Simulation summary

| formula | space group | functional | calculated energy gap [eV] |
|---|---|---|---|
| PZr | Fm-3m | GGA-PBEsol | 0.0 |
| As2CaCu2 | P-3m1 | SCAN | 0.0 |